Simulation summary

* polar orthorhombic HfO2 (space group Pca2_1) with 6.25% of the cations replaced by Y and 6.25% by Ta, (001) film, +2% biaxial strain, Hf28Y2Ta2O64 SQS cell, single domain, axis 1 = long axis, axis 3 ∥ P (fluorite reference): r2SCAN+rVV10 (remark: not checked against measurements) second-order elastic constant C44 90 GPa, second-order elastic constant C55 74 GPa, second-order elastic constant C66 111 GPa
* polar orthorhombic (Pca21) Hf0.5Zr0.5O2 with Ca on 3.12% of the cation sites and compensating vacancies on 1.56% of the O sites, (111) film at -1% biaxial strain, one quasi-random Zr16Hf15CaO63 cell, single domain, axis 1 the long one and 3 along the polarization as counted from fluorite: r²SCAN (remark: not checked against measurements) second-order elastic constant C44 88 GPa, second-order elastic constant C55 84 GPa, second-order elastic constant C66 120 GPa
* Ce-doped polar orthorhombic ZrO2 (Pca2₁) with Ce on 6.25% of cation sites, (111) film, +2% biaxial strain, Zr30Ce2O64 SQS cell, single domain, axis 1 = long axis, axis 3 ∥ P (fluorite reference): r²SCAN (remark: not checked against measurements) second-order elastic constant C44 75 GPa, second-order elastic constant C55 53 GPa, second-order elastic constant C66 92 GPa
* polar orthorhombic (Pca21) HfO2 with Ti on 12.5% of the cation sites, (001) film at 0% biaxial strain, one quasi-random Hf28Ti4O64 cell, single domain, axis 1 the long one and 3 along the polarization as counted from fluorite: r²SCAN (remark: not checked against measurements) second-order elastic constant C44 88 GPa, second-order elastic constant C55 73 GPa, second-order elastic constant C66 124 GPa
* Te-doped polar orthorhombic HfO2 (Pca2₁) with Te on 6.25% of cation sites, σ = 0, Hf30Te2O64 SQS (one configuration), monodomain, direction 1 = longest axis, direction 3 = +P defined from the fluorite structure: PBEsol (remark: not checked against measurements) second-order elastic constant C44 90 GPa, second-order elastic constant C55 91 GPa, second-order elastic constant C66 125 GPa
* polar orthorhombic (Pca21) Hf0.5Zr0.5O2 with Gd on 6.25% of the cation sites and Ta on 6.25% of the cation sites, stress-free, one quasi-random Hf14Zr14Gd2Ta2O64 cell, single domain, axis 1 the long one and 3 along the polarization as counted from fluorite: r2SCAN+rVV10 (remark: not checked against measurements) second-order elastic constant C44 90 GPa, second-order elastic constant C55 90 GPa, second-order elastic constant C66 129 GPa
* polar orthorhombic (Pca21) Hf0.5Zr0.5O2, (111) film, +1% biaxial strain, Hf16Zr16O64 SQS cell, single domain, axis 1 = long axis, axis 3 ∥ P (fluorite reference): r2SCAN+rVV10 (remark: not checked against measurements) second-order elastic constant C44 90 GPa, second-order elastic constant C55 87 GPa, second-order elastic constant C66 127 GPa
* polar orthorhombic (Pca21) ZrO2 with Sn on 18.8% of the cation sites, stress-free, one quasi-random Zr26Sn6O64 cell, single domain, axis 1 the long one and 3 along the polarization as counted from fluorite: r²SCAN (remark: not checked against measurements) second-order elastic constant C44 83 GPa, second-order elastic constant C55 50 GPa, second-order elastic constant C66 102 GPa
* polar Pca2₁ phase of ZrO2 with 3.12 cat.% Ca and compensating vacancies on 1.56% of O sites, (111) film, -3% biaxial strain, Zr31CaO63 SQS cell, single domain, axis 1 = long axis, axis 3 ∥ P (fluorite reference): r²SCAN (remark: not checked against measurements) second-order elastic constant C44 82 GPa, second-order elastic constant C55 79 GPa, second-order elastic constant C66 113 GPa
* polar orthorhombic (space group No. 29) ZrO2 co-substituted with Al (6.25% of cation sites) and Sc (6.25% of cation sites) plus compensating O-site vacancies (3.12% of O sites), σ = 0, Zr28Al2Sc2O62 SQS (one configuration), monodomain, direction 1 = longest axis, direction 3 = +P defined from the fluorite structure: PBEsol (remark: not checked against measurements; a more distorted form of the stress-free polar phase is lower) second-order elastic constant C44 65 GPa, second-order elastic constant C55 53 GPa, second-order elastic constant C66 87 GPa
* polar Pca2₁ phase of Hf0.5Zr0.5O2 with 3.12 cat.% Sr and compensating vacancies on 1.56% of O sites, (111) film, +3% biaxial strain, Zr16Hf15SrO63 SQS cell, single domain, axis 1 = long axis, axis 3 ∥ P (fluorite reference): r²SCAN (remark: not checked against measurements) second-order elastic constant C44 66 GPa, second-order elastic constant C55 20 GPa, second-order elastic constant C66 72 GPa
* Si-doped polar orthorhombic ZrO2 (Pca2₁) with Si on 6.25% of cation sites, (111) film, +1% biaxial strain, Zr30Si2O64 SQS cell, single domain, axis 1 = long axis, axis 3 ∥ P (fluorite reference): PBEsol (remark: not checked against measurements) second-order elastic constant C44 70 GPa, second-order elastic constant C55 7 GPa, second-order elastic constant C66 75 GPa